First-principles data

Calculations on Al2Ge4O11 (P-1) with PBEsol yield an average electron effective mass of 0.42 m₀. Calculations on LiICl$_{2}$ (No. 194) with GAM yield an average electron effective mass of 0.59 m₀. Calculations on Pb$_{2}$GeSSe$_{2}$ (No. 107) with TASK yield an average electron effective mass of 0.31 m₀. Calculations on NaZn$_{2}$AlTe$_{4}$ (No. 121) with optPBE-vdW yield an average electron effective mass of 0.12 m₀.